## m-ZrO$_2$(-111), clean surface, reaction Zr(dmae)* + Hdmae(g) → Zr(dmae)2* + H* (on O) (dmae = 2-dimethylaminoethoxide) at a top Zr atom (originally bonded to 6 O), simulation cell with a 1.33 nm² cross-section parallel to the surface
RPBE//r2SCAN+rVV10 results
remark: not checked against measurements; a state may be metastable; crowded by its periodic images
reaction energy for uptake of the ligand: 0.36 eV

## CuCl(110) slab, reaction Cu* + Cl* + HI(g) → CuI* + HCl(g) at a top Cu atom (originally bonded to 3 Cl), simulation cell with a 1.60 nm² cross-section parallel to the surface
r2SCAN+rVV10 results
remark: not checked against measurements; the whole slab distorted, so it may not be the real surface
reaction energy for uptake of the ligand: -0.56 eV

## 6-fold site of α-AlF$_3$(01-12), reaction Al(C2H5)* + F* + C2H6(g) → Al(C2H5)2* + HF(g) at a top Al atom (originally bonded to 6 F), simulation cell with a 1.92 nm² cross-section parallel to the surface
ωB97M-V//r2SCAN+rVV10 results
remark: not checked against measurements; a state may be metastable
reaction energy for uptake of the ligand: 3.39 eV

## HfF$_4$(100) slab, reaction Hf(OH)2* + F* + H2O(g) → Hf(OH)3* + HF(g) at a top Hf atom (originally bonded to 6 F), simulation cell with a 1.52 nm² cross-section parallel to the surface
RPBE//r2SCAN+rVV10 results
remark: not checked against measurements
reaction energy for uptake of the ligand: 0.42 eV

## InF$_3$(01-12) slab, reaction In(SCH3)* + F* + CH3SH(g) → In(SCH3)2* + HF(g) at a top In atom (originally bonded to 6 F), simulation cell with a 1.17 nm² cross-section parallel to the surface
RPBE//r2SCAN+rVV10 results
remark: not checked against measurements
reaction energy for uptake of the ligand: 0.40 eV

## CdF2(111), reaction Cd(HCOO)* + F* + HCOOH(g) → Cd(HCOO)2* + HF(g) at a top Cd atom (originally bonded to 7 F), 1.50 nm² cell
RPBE//r2SCAN+rVV10 results
remark: not checked against measurements; a state may be metastable
reaction energy for uptake of the ligand: 0.22 eV

## beta-ZrF$_4$ (-111), reaction ZrI* + F* + HI(g) → ZrI2* + HF(g) at a top Zr atom (originally bonded to 6 F), simulation cell with a 1.80 nm² cross-section parallel to the surface
rev-vdW-DF2//r2SCAN+rVV10 results
remark: not checked against measurements
reaction energy for uptake of the ligand: 0.85 eV

## FeF$_3$(01-12) at its fivefold site, reaction Fe(hfac)* + F* + Hhfac(g) → Fe(hfac)2* + HF(g) at a top Fe atom (originally bonded to 5 F), simulation cell with a 1.33 nm² cross-section parallel to the surface
RPBE//r2SCAN+rVV10 results
remark: not checked against measurements; a state may be metastable; crowded by its periodic images
reaction energy for uptake of the ligand: 1.79 eV

## (100)-oriented CoO with a clean surface, reaction Co* + CF3COOH(g) → Co(CF3COO)* + H* (on O) at a top Co atom (originally bonded to 5 O), simulation cell with a 1.42 nm² cross-section parallel to the surface
rev-vdW-DF2//r2SCAN+rVV10 results
remark: not checked against measurements; its electronic state is in doubt
reaction energy for uptake of the ligand: -1.46 eV

## (100)-oriented CaO with a clean surface, reaction CaCl2* + TMEDA(g) → CaCl2(TMEDA)* (TMEDA = tetramethylethylenediamine) at a top Ca atom (originally bonded to 5 O), simulation cell with a 1.37 nm² cross-section parallel to the surface
r2SCAN+rVV10 results
remark: not checked against measurements; a state may be metastable
reaction energy for uptake of the ligand: -0.77 eV

## BaF$_2$(111) slab, reaction BaI* + F* + SiI4(g) → BaI2* + SiFI3(g) at a top Ba atom (originally bonded to 7 F), simulation cell with a 1.48 nm² cross-section parallel to the surface
HSE06-D3(BJ)//r2SCAN+rVV10 results
remark: not checked against measurements; a state may be metastable
reaction energy for uptake of the ligand: -0.83 eV

## clean Y$_2$O$_3$(111) surface of the bixbyite phase, reaction YCl3* + NH3(g) → YCl3(NH3)* at a top Y atom (originally bonded to 5 O), simulation cell with a 1.94 nm² cross-section parallel to the surface
ωB97M-V//r2SCAN+rVV10 results
remark: not checked against measurements; a state may be metastable
reaction energy for uptake of the ligand: -0.45 eV

## SrF2(111), reaction Sr(OCH3)* + F* + CH3OH(g) → Sr(OCH3)2* + HF(g) at a top Sr atom (originally bonded to 7 F), 1.29 nm² cell
r2SCAN+rVV10 results
remark: not checked against measurements
reaction energy for uptake of the ligand: 0.87 eV

## ZnF$_2$(110) plus one ZnF$_2$ unit, reaction ZnBr* + F* + SiBr4(g) → ZnBr2* + SiFBr3(g) at the added Zn atom (originally bonded to 5 F), simulation cell with a 1.65 nm² cross-section parallel to the surface
RPBE//r2SCAN+rVV10 results
remark: not checked against measurements
reaction energy for uptake of the ligand: -0.76 eV

## CaF2(111), reaction Ca* + F* + C2H6(g) → Ca(C2H5)* + HF(g) at a top Ca atom (originally bonded to 7 F), 1.52 nm² cell
r2SCAN+rVV10 results
remark: not checked against measurements
reaction energy for uptake of the ligand: 3.34 eV

## SnF4(001), reaction SnH2* + F* + SiH4(g) → SnH3* + SiH3F(g) at a top Sn atom (originally bonded to 6 F), 1.65 nm² cell
ωB97M-V//r2SCAN+rVV10 results
remark: not checked against measurements; a state may be metastable
reaction energy for uptake of the ligand: 0.07 eV

## bare alpha-Al$_2$O$_3$(0001), reaction AlCl3(CH3CN)* + CH3CN(g) → AlCl3(CH3CN)2* at a top Al atom (originally bonded to 3 O), simulation cell with a 1.37 nm² cross-section parallel to the surface
ωB97M-V//r2SCAN+rVV10 results
remark: not checked against measurements; a state may be metastable; crowded by its periodic images
reaction energy for uptake of the ligand: -0.59 eV

## clean Sc$_2$O$_3$(111) surface of the bixbyite phase, reaction Sc* + CH3OH(g) → Sc(OCH3)* + H* (on O) at a top Sc atom (originally bonded to 5 O), simulation cell with a 1.67 nm² cross-section parallel to the surface
r2SCAN+rVV10 results
remark: not checked against measurements
reaction energy for uptake of the ligand: -1.93 eV

## fluorinated rutile SnO$_2$(110) (9.3 F/nm²), reaction Sn* + F* + Htfac(g) → Sn(tfac)* + HF(g) (tfac = trifluoroacetylacetonate) at a top Sn atom (originally bonded to 5 O and 1 F), simulation cell with a 1.29 nm² cross-section parallel to the surface
HSE06-D3(BJ)//r2SCAN+rVV10 results
remark: not checked against measurements; sensitive to the slab's thickness
reaction energy for uptake of the ligand: 0.24 eV

## HfF$_4$(100) slab, reaction Hf* + F* + Hdmae(g) → Hf(dmae)* + HF(g) (dmae = 2-dimethylaminoethoxide) at a top Hf atom (originally bonded to 6 F), simulation cell with a 1.52 nm² cross-section parallel to the surface
RPBE//r2SCAN+rVV10 results
remark: not checked against measurements
reaction energy for uptake of the ligand: 0.01 eV

## amorphous HfOF2, reaction Hf* + F* + SiH4(g) → HfH* + SiH3F(g) at a top Hf atom (originally bonded to 6 F), 1.39 nm² cell
r2SCAN+rVV10 results
remark: not checked against measurements; one site of one small amorphous model
reaction energy for uptake of the ligand: 1.11 eV

## NiCl2(10-14) with one added NiCl2 unit, reaction NiI* + Cl* + HI(g) → NiI2* + HCl(g) at the added Ni atom (originally bonded to 4 Cl), 1.44 nm² cell
RPBE//r2SCAN+rVV10 results
remark: not checked against measurements; a lower magnetic state may exist; its electronic state is in doubt
reaction energy for uptake of the ligand: -0.09 eV

## fluorinated (111) facet of bixbyite In$_2$O$_3$ carrying 3.4 F per square nanometre, reaction In(OiPr)* + F* + iPrOH(g) → In(OiPr)2* + HF(g) at a top In atom (originally bonded to 3 O and 3 F), simulation cell with a 1.78 nm² cross-section parallel to the surface
r2SCAN+rVV10 results
remark: not checked against measurements
reaction energy for uptake of the ligand: 0.00 eV

## amorphous GaF3, reaction Ga(C2H5)* + F* + Zn(C2H5)2(g) → Ga(C2H5)2* + ZnF(C2H5)(g) at a top Ga atom (originally bonded to 5 F), 1.39 nm² cell
HSE06-D3(BJ)//r2SCAN+rVV10 results
remark: not checked against measurements; a state may be metastable; one site of one small amorphous model
reaction energy for uptake of the ligand: 0.59 eV